Simulation summary

Formula	Case	Theory	Remark	Direct non-radiative multiphonon capture cross-section for electrons at 300 K, defect initially in charge state +1 [cm²]
monoclinic HfO2	V_{O}–La_{Hf}, O site with Hf coordination number 3 and average bond distance 2.08 Å, supercell moment 0 μB for charge +1, 1 μB for charge 0	HISS + one-dimensional multiphonon theory with HSE06 coupling	near or past the s-wave limit, so it only shows fast capture; such values missed their lab check badly, and real capture can be far faster	8.5e-15